Relaxed structures from a DFT study of interstitial Cl at the 90° Shockley partial in Ge (Fd-3m)

They can include metastable forms and reference structures, such as a clean host or a free molecule. Learned potentials proposed many of the starting structures, and made any amorphous part.

The defect in the dipole's cell (ClGe576), relaxed in r2SCAN:
577
Lattice="19.6666 -19.7399 -0.006 21.9507 19.7399 -0.0039 0 0 16.0607" pbc="T T T"
Ge 17.172 -13.584 0.024
Ge 24.107 -13.555 0.039
Ge 19.485 -12.753 0.027
Ge 26.373 -12.68 0.038
Ge 12.442 -10.315 0.017
Ge 19.449 -10.29 -0.007
Ge 26.338 -10.245 -0.001
Ge 21.759 -9.457 -0.007
Ge 7.801 -6.952 0.039
Ge 10.133 -6.053 0.038
Ge 39.784 -0.427 0.035
Ge 34.382 6.913 0.012
Ge 27.408 9.454 0
Ge 29.748 10.285 0.013
Ge 15.834 12.736 0.006
Ge 22.727 12.734 0.015
Ge 25.038 13.559 0.03
Ge 20.33 16.839 0.033
Ge 21.947 -16.859 0.074
Ge 17.268 -16.046 0.06
Ge 10.126 -3.528 0.064
Ge 5.298 -2.872 0.093
Ge 36.905 2.83 0.055
Ge 9.04 3.035 0.118
Ge 4.548 3.73 0.09
Ge 24.946 16.021 0.061
Ge 4.973 -0.41 0.243
Ge 2.629 0.421 0.154
Ge 9.497 0.656 0.538
Ge 11.864 0.673 1.498
Ge 16.426 -0.42 1.789
Ge 20.741 -3.718 1.938
Ge 13.722 -3.64 1.904
Ge 16.12 -2.873 1.911
Ge 23.067 -2.874 1.946
Ge 29.818 -0.458 1.928
Ge 23.298 -0.413 1.915
Ge 18.777 0.409 1.869
Ge 25.623 0.427 1.921
Ge 19.081 2.862 1.915
Ge 12.304 3.055 1.873
Ge 21.413 3.699 1.937
Ge 14.614 3.761 1.894
Ge 14.674 6.202 1.936
Ge 20.661 -13.569 2.037
Ge 15.931 -12.829 2.022
Ge 22.954 -12.734 2.039
Ge 15.932 -10.334 1.997
Ge 22.911 -10.276 2.004
Ge 29.783 -10.199 1.959
Ge 18.266 -9.495 1.994
Ge 11.278 -9.443 2.024
Ge 25.201 -9.427 2.001
Ge 32.11 -7.053 1.967
Ge 18.306 -7.02 1.963
Ge 25.215 -6.98 1.976
Ge 11.299 -6.93 2.034
Ge 20.635 -6.185 1.965
Ge 27.513 -6.16 1.963
Ge 13.655 -6.129 1.956
Ge 34.364 -6.119 1.994
Ge 27.578 -3.716 1.957
Ge 34.298 -3.637 2.016
Ge 36.665 -3.057 2.027
Ge 29.878 -2.934 1.963
Ge 32.083 0.402 2.006
Ge 32.991 2.756 2.008
Ge 26.014 2.87 1.955
Ge 35.509 3.47 2.032
Ge 28.411 3.649 1.966
Ge 35.538 6.01 2.022
Ge 28.514 6.128 1.989
Ge 21.536 6.161 1.963
Ge 30.879 6.912 2.011
Ge 16.974 7.005 1.951
Ge 23.865 6.99 1.976
Ge 10.125 7.123 1.953
Ge 30.906 9.42 2.021
Ge 16.999 9.453 1.978
Ge 23.909 9.455 1.999
Ge 12.445 10.267 1.965
Ge 19.3 10.27 1.99
Ge 26.237 10.276 2.011
Ge 19.273 12.722 2.013
Ge 26.223 12.748 2.036
Ge 21.566 13.555 2.027
Ge 18.488 -16.867 2.06
Ge 20.778 -16.027 2.072
Ge 6.596 -6.151 2.052
Ge 6.524 -3.676 2.088
Ge 8.84 -2.773 2.109
Ge 36.884 -0.638 2.078
Ge 1.522 -0.427 2.149
Ge 40.799 0.412 2.103
Ge 5.699 2.899 2.108
Ge 7.916 3.836 2.113
Ge 7.855 6.27 2.056
Ge 21.475 16.012 2.053
Ge 23.763 16.846 2.075
Cl 34.764 -0.044 2.244
Ge 6.082 0.447 2.273
Ge 8.451 -0.327 2.473
Ge 12.922 -0.314 3.584
Ge 15.314 0.423 3.771
Ge 17.264 -3.713 3.928
Ge 19.618 -2.886 3.943
Ge 12.557 -2.767 3.902
Ge 19.882 -0.427 3.894
Ge 22.219 0.42 3.934
Ge 15.658 2.872 3.896
Ge 17.975 3.695 3.925
Ge 11.256 3.943 3.905
Ge 11.26 6.346 3.948
Ge 13.575 7.048 3.949
Ge 17.263 -16.05 4.043
Ge 17.168 -13.588 4.03
Ge 19.481 -12.756 4.034
Ge 12.44 -10.318 4.025
Ge 19.446 -10.294 4.006
Ge 26.336 -10.248 4.011
Ge 14.776 -9.477 4
Ge 21.756 -9.46 4.005
Ge 28.625 -9.43 3.969
Ge 14.812 -6.987 3.968
Ge 21.781 -7 3.978
Ge 28.621 -7.011 3.964
Ge 30.934 -6.296 3.953
Ge 17.161 -6.183 3.965
Ge 24.086 -6.16 3.98
Ge 30.93 -3.892 3.954
Ge 24.175 -3.705 3.961
Ge 26.481 -2.881 3.964
Ge 26.617 -0.421 3.973
Ge 28.912 0.361 3.999
Ge 29.506 2.785 4.01
Ge 36.901 2.816 4.023
Ge 22.533 2.874 3.951
Ge 24.888 3.706 3.97
Ge 18.085 6.157 3.956
Ge 25.013 6.171 3.987
Ge 34.378 6.908 4.027
Ge 20.399 6.982 3.972
Ge 27.365 6.976 4.002
Ge 20.44 9.442 3.997
Ge 13.578 9.469 3.971
Ge 27.407 9.457 4.02
Ge 15.863 10.297 3.976
Ge 22.751 10.271 4.009
Ge 29.748 10.285 4.033
Ge 15.832 12.742 3.995
Ge 22.729 12.733 4.033
Ge 18.137 13.514 4.044
Ge 25.039 13.558 4.047
Ge 21.948 -16.86 4.086
Ge 24.107 -13.557 4.052
Ge 26.372 -12.682 4.051
Ge 7.802 -6.953 4.055
Ge 10.133 -6.053 4.053
Ge 10.126 -3.529 4.08
Ge 5.3 -2.873 4.107
Ge 33.133 -2.929 4.066
Ge 9.04 3.035 4.133
Ge 31.957 3.554 4.089
Ge 4.549 3.729 4.104
Ge 32.022 6.062 4.052
Ge 18.071 15.948 4.087
Ge 24.948 16.02 4.079
Ge 20.328 16.838 4.076
Ge 39.784 -0.429 4.167
Ge 2.635 0.42 4.163
Ge 37.461 0.394 4.199
Ge 4.977 -0.41 4.251
Ge 32.457 -0.581 4.381
Ge 9.497 0.657 4.553
Ge 11.861 0.673 5.514
Ge 30.278 -0.66 5.725
Ge 16.427 -0.42 5.808
Ge 13.723 -3.64 5.919
Ge 16.12 -2.872 5.928
Ge 18.78 0.408 5.894
Ge 19.08 2.862 5.934
Ge 12.302 3.056 5.888
Ge 14.612 3.762 5.91
Ge 13.664 -13.61 6.036
Ge 20.66 -13.566 6.048
Ge 15.988 -12.763 6.034
Ge 15.962 -10.289 6.011
Ge 22.909 -10.279 6.017
Ge 29.772 -10.208 5.974
Ge 18.289 -9.467 6.009
Ge 11.282 -9.443 6.039
Ge 25.199 -9.436 6.015
Ge 32.077 -7.063 5.969
Ge 18.321 -7.001 5.979
Ge 25.214 -6.993 5.989
Ge 11.302 -6.93 6.047
Ge 20.647 -6.172 5.983
Ge 27.511 -6.187 5.974
Ge 34.354 -6.223 6.007
Ge 13.657 -6.129 5.971
Ge 27.557 -3.755 5.97
Ge 34.295 -3.791 6.03
Ge 20.752 -3.709 5.959
Ge 29.861 -3.047 5.955
Ge 23.079 -2.868 5.972
Ge 36.54 -2.916 6.047
Ge 23.303 -0.41 5.965
Ge 25.627 0.431 6.002
Ge 26.015 2.875 5.991
Ge 21.412 3.699 5.961
Ge 28.409 3.665 6.021
Ge 35.698 3.653 6.039
Ge 28.513 6.139 6.02
Ge 14.672 6.204 5.953
Ge 21.535 6.162 5.982
Ge 16.97 7.01 5.96
Ge 23.864 6.989 5.998
Ge 10.119 7.116 5.968
Ge 30.906 9.435 6.048
Ge 16.995 9.459 5.983
Ge 23.909 9.455 6.018
Ge 12.428 10.26 5.975
Ge 19.301 10.259 6.011
Ge 26.238 10.274 6.032
Ge 19.28 12.706 6.044
Ge 21.569 13.551 6.045
Ge 18.484 -16.86 6.065
Ge 20.775 -16.023 6.079
Ge 22.953 -12.735 6.051
Ge 6.596 -6.15 6.068
Ge 6.524 -3.674 6.104
Ge 8.839 -2.772 6.125
Ge 36.166 -0.464 6.106
Ge 40.874 0.433 6.149
Ge 33.36 2.793 6.052
Ge 5.696 2.897 6.123
Ge 7.913 3.833 6.129
Ge 7.85 6.266 6.071
Ge 30.875 6.934 6.055
Ge 26.223 12.747 6.054
Ge 21.483 16.007 6.077
Ge 23.77 16.846 6.094
Ge 1.569 -0.424 6.177
Ge 33.758 0.345 6.216
Ge 6.076 0.444 6.289
Ge 8.448 -0.327 6.488
Ge 12.919 -0.315 7.597
Ge 15.307 0.424 7.784
Ge 17.267 -3.707 7.945
Ge 12.557 -2.768 7.916
Ge 19.886 -0.423 7.923
Ge 26.894 -0.409 7.915
Ge 29.332 0.289 7.871
Ge 15.653 2.873 7.91
Ge 17.968 3.7 7.937
Ge 11.254 3.942 7.921
Ge 17.187 -13.567 8.047
Ge 12.453 -10.299 8.043
Ge 19.459 -10.279 8.022
Ge 26.339 -10.244 8.028
Ge 14.789 -9.461 8.016
Ge 21.769 -9.449 8.021
Ge 28.628 -9.424 7.987
Ge 14.818 -6.976 7.984
Ge 21.8 -6.987 7.994
Ge 28.63 -7.003 7.986
Ge 30.946 -6.29 7.979
Ge 17.168 -6.175 7.981
Ge 24.11 -6.145 7.995
Ge 30.956 -3.887 7.972
Ge 24.215 -3.686 7.978
Ge 19.622 -2.881 7.961
Ge 26.531 -2.854 7.975
Ge 22.229 0.419 7.973
Ge 29.641 2.762 7.975
Ge 22.537 2.873 7.974
Ge 24.893 3.704 8
Ge 32.07 6.046 8.049
Ge 18.08 6.162 7.968
Ge 25.014 6.17 8.01
Ge 11.258 6.345 7.964
Ge 34.409 6.936 8.044
Ge 20.395 6.982 7.989
Ge 27.367 6.973 8.031
Ge 13.571 7.052 7.964
Ge 20.439 9.439 8.016
Ge 13.572 9.475 7.984
Ge 27.41 9.455 8.042
Ge 15.868 10.275 7.996
Ge 22.748 10.274 8.025
Ge 15.836 12.709 8.016
Ge 18.117 13.552 8.033
Ge 21.945 -16.857 8.1
Ge 17.297 -16.031 8.068
Ge 24.107 -13.554 8.067
Ge 19.497 -12.743 8.051
Ge 26.373 -12.679 8.067
Ge 7.802 -6.947 8.073
Ge 10.134 -6.053 8.068
Ge 10.127 -3.529 8.094
Ge 33.201 -2.999 8.059
Ge 5.302 -2.87 8.125
Ge 39.697 -0.425 8.093
Ge 37.355 0.406 8.062
Ge 36.943 2.863 8.054
Ge 9.038 3.035 8.149
Ge 32.089 3.528 8.052
Ge 4.547 3.731 8.118
Ge 29.747 10.294 8.055
Ge 22.729 12.735 8.051
Ge 25.039 13.561 8.064
Ge 18.03 16.004 8.056
Ge 24.95 16.022 8.097
Ge 20.304 16.848 8.071
Ge 2.649 0.426 8.195
Ge 4.987 -0.408 8.278
Ge 32.809 -0.6 8.352
Ge 9.498 0.657 8.568
Ge 11.861 0.673 9.528
Ge 30.547 -0.607 9.841
Ge 16.414 -0.418 9.821
Ge 13.721 -3.638 9.936
Ge 16.117 -2.87 9.942
Ge 23.419 -0.411 9.949
Ge 18.759 0.415 9.903
Ge 19.07 2.868 9.947
Ge 12.301 3.056 9.904
Ge 14.61 3.765 9.925
Ge 15.973 -10.275 10.028
Ge 22.919 -10.269 10.034
Ge 29.774 -10.208 9.991
Ge 18.299 -9.456 10.025
Ge 25.211 -9.418 10.032
Ge 32.081 -7.06 9.998
Ge 18.331 -6.991 9.994
Ge 25.237 -6.969 10.007
Ge 20.659 -6.164 9.996
Ge 34.368 -6.243 10.026
Ge 13.657 -6.125 9.987
Ge 27.538 -6.145 9.993
Ge 20.768 -3.7 9.97
Ge 27.619 -3.698 9.989
Ge 29.948 -2.984 9.985
Ge 23.102 -2.862 9.981
Ge 25.805 0.4 9.965
Ge 26.074 2.857 9.987
Ge 28.487 3.606 10.004
Ge 21.402 3.702 9.97
Ge 28.544 6.1 10.021
Ge 14.67 6.207 9.968
Ge 21.531 6.161 9.994
Ge 30.9 6.918 10.048
Ge 16.971 7.004 9.98
Ge 23.857 6.995 10.009
Ge 10.119 7.117 9.984
Ge 16.997 9.449 10.004
Ge 23.907 9.459 10.031
Ge 12.429 10.263 9.996
Ge 19.294 10.275 10.018
Ge 26.234 10.282 10.043
Ge 19.264 12.731 10.04
Ge 18.489 -16.858 10.085
Ge 20.779 -16.022 10.099
Ge 13.686 -13.587 10.057
Ge 20.665 -13.562 10.066
Ge 16.005 -12.746 10.051
Ge 22.958 -12.728 10.069
Ge 11.287 -9.437 10.054
Ge 11.303 -6.926 10.064
Ge 6.596 -6.143 10.082
Ge 34.313 -3.822 10.055
Ge 6.527 -3.671 10.119
Ge 36.551 -2.908 10.057
Ge 8.843 -2.772 10.14
Ge 36.344 -0.439 10.101
Ge 40.786 0.418 10.115
Ge 33.421 2.773 10.055
Ge 5.694 2.899 10.139
Ge 35.725 3.683 10.062
Ge 7.912 3.835 10.145
Ge 7.849 6.267 10.088
Ge 30.915 9.426 10.054
Ge 26.224 12.752 10.067
Ge 21.559 13.561 10.054
Ge 21.464 16.019 10.08
Ge 23.756 16.851 10.102
Ge 1.512 -0.422 10.169
Ge 34.038 0.359 10.186
Ge 6.092 0.449 10.306
Ge 8.458 -0.327 10.505
Ge 12.914 -0.314 11.616
Ge 15.303 0.425 11.801
Ge 12.556 -2.767 11.934
Ge 19.896 -0.422 11.904
Ge 22.244 0.418 11.925
Ge 15.653 2.873 11.926
Ge 11.255 3.942 11.937
Ge 19.462 -10.277 12.038
Ge 26.342 -10.239 12.044
Ge 14.792 -9.458 12.031
Ge 21.772 -9.446 12.037
Ge 28.631 -9.416 12.002
Ge 14.82 -6.974 11.999
Ge 21.804 -6.984 12.009
Ge 28.637 -6.992 12.002
Ge 30.95 -6.265 12.006
Ge 17.17 -6.172 11.994
Ge 24.114 -6.141 12.011
Ge 30.991 -3.857 12.012
Ge 17.269 -3.705 11.956
Ge 24.226 -3.682 11.99
Ge 19.624 -2.879 11.967
Ge 33.232 -2.948 12.049
Ge 26.54 -2.832 11.991
Ge 32.766 -0.536 12.045
Ge 26.952 -0.394 11.989
Ge 29.459 0.265 11.991
Ge 29.668 2.756 12.019
Ge 22.542 2.873 11.968
Ge 32.103 3.53 12.042
Ge 17.967 3.701 11.956
Ge 24.899 3.702 11.974
Ge 32.081 6.046 12.049
Ge 18.079 6.163 11.989
Ge 25.016 6.168 12.007
Ge 11.258 6.345 11.979
Ge 20.394 6.983 11.999
Ge 27.368 6.972 12.013
Ge 13.57 7.053 11.982
Ge 20.438 9.44 12.019
Ge 13.572 9.476 12.005
Ge 27.41 9.455 12.041
Ge 15.87 10.27 12.017
Ge 22.747 10.275 12.037
Ge 15.841 12.701 12.039
Ge 18.119 13.552 12.049
Ge 21.942 -16.856 12.119
Ge 17.3 -16.029 12.09
Ge 17.19 -13.565 12.066
Ge 24.107 -13.552 12.084
Ge 19.499 -12.74 12.069
Ge 26.373 -12.676 12.084
Ge 12.456 -10.295 12.06
Ge 7.801 -6.945 12.082
Ge 10.134 -6.053 12.085
Ge 10.126 -3.529 12.112
Ge 5.3 -2.87 12.135
Ge 39.718 -0.421 12.134
Ge 37.388 0.408 12.127
Ge 36.948 2.863 12.08
Ge 4.545 3.732 12.136
Ge 34.415 6.943 12.059
Ge 29.746 10.296 12.054
Ge 22.727 12.737 12.057
Ge 25.038 13.562 12.074
Ge 18.032 16.004 12.069
Ge 24.947 16.023 12.103
Ge 20.306 16.85 12.09
Ge 2.639 0.425 12.178
Ge 9.038 3.035 12.164
Ge 4.979 -0.408 12.275
Ge 9.495 0.658 12.588
Ge 11.858 0.674 13.549
Ge 16.428 -0.419 13.829
Ge 23.329 -0.409 13.94
Ge 18.781 0.41 13.904
Ge 25.664 0.423 13.912
Ge 12.302 3.056 13.92
Ge 14.611 3.763 13.941
Ge 15.968 -10.282 14.044
Ge 29.773 -10.205 14.006
Ge 18.294 -9.462 14.04
Ge 25.204 -9.426 14.048
Ge 32.077 -7.052 14.021
Ge 18.325 -6.997 14.008
Ge 25.226 -6.981 14.024
Ge 20.651 -6.169 14.009
Ge 27.524 -6.164 14.011
Ge 34.364 -6.237 14.04
Ge 13.657 -6.127 14.003
Ge 34.308 -3.813 14.048
Ge 20.758 -3.706 13.98
Ge 27.586 -3.725 13.999
Ge 13.723 -3.639 13.95
Ge 29.901 -3.02 14.024
Ge 16.12 -2.871 13.955
Ge 23.087 -2.865 13.986
Ge 33.935 0.368 14.008
Ge 19.081 2.864 13.958
Ge 26.029 2.869 13.982
Ge 21.413 3.7 13.976
Ge 28.425 3.653 13.973
Ge 28.52 6.131 14.018
Ge 14.672 6.204 13.983
Ge 21.535 6.163 14.005
Ge 30.878 6.94 14.029
Ge 16.971 7.009 14.002
Ge 23.865 6.99 14.017
Ge 10.119 7.118 13.999
Ge 16.995 9.458 14.03
Ge 23.909 9.455 14.042
Ge 12.427 10.269 14.015
Ge 19.301 10.26 14.027
Ge 19.28 12.707 14.038
Ge 18.483 -16.858 14.112
Ge 20.775 -16.021 14.122
Ge 13.677 -13.596 14.076
Ge 20.662 -13.564 14.085
Ge 15.997 -12.754 14.07
Ge 22.955 -12.731 14.087
Ge 22.914 -10.274 14.051
Ge 11.284 -9.441 14.07
Ge 11.303 -6.929 14.081
Ge 6.594 -6.149 14.097
Ge 6.522 -3.673 14.134
Ge 36.55 -2.925 14.075
Ge 36.262 -0.464 14.108
Ge 40.866 0.432 14.11
Ge 33.392 2.793 14.055
Ge 35.713 3.671 14.084
Ge 7.85 6.267 14.103
Ge 30.907 9.438 14.055
Ge 26.237 10.274 14.053
Ge 26.222 12.748 14.079
Ge 21.569 13.554 14.067
Ge 21.481 16.01 14.085
Ge 23.768 16.848 14.113
Ge 8.838 -2.772 14.155
Ge 30.452 -0.645 14.165
Ge 1.562 -0.422 14.177
Ge 5.694 2.898 14.154
Ge 7.912 3.834 14.16
Ge 6.07 0.444 14.319
Ge 8.444 -0.327 14.519
Ge 12.924 -0.315 15.629
Ge 32.556 -0.583 15.749
Ge 15.316 0.423 15.813
Ge 12.558 -2.767 15.947
Ge 19.883 -0.426 15.927
Ge 26.671 -0.413 15.947
Ge 28.989 0.359 15.875
Ge 15.659 2.872 15.94
Ge 14.778 -9.475 16.047
Ge 28.627 -9.424 16.019
Ge 14.813 -6.986 16.016
Ge 21.786 -6.996 16.023
Ge 28.625 -7.003 16.021
Ge 30.939 -6.286 16.04
Ge 17.162 -6.181 16.01
Ge 24.093 -6.155 16.024
Ge 30.941 -3.881 16.041
Ge 17.264 -3.712 15.971
Ge 24.187 -3.698 16.004
Ge 19.618 -2.885 15.982
Ge 26.496 -2.871 16.001
Ge 33.161 -2.944 16.012
Ge 22.221 0.42 15.951
Ge 37.469 0.406 16.036
Ge 29.525 2.79 15.991
Ge 22.536 2.874 15.986
Ge 31.967 3.567 15.983
Ge 17.975 3.696 15.968
Ge 24.892 3.703 15.996
Ge 11.256 3.943 15.952
Ge 32.026 6.071 16.033
Ge 18.085 6.158 16.002
Ge 25.015 6.169 16.025
Ge 11.26 6.347 15.994
Ge 20.399 6.984 16.015
Ge 27.367 6.973 16.035
Ge 13.574 7.051 15.995
Ge 20.439 9.444 16.039
Ge 13.577 9.472 16.015
Ge 15.865 10.293 16.042
Ge 18.139 13.511 16.043
Ge 18.078 15.944 16.044
Ge 22.751 10.272 16.052
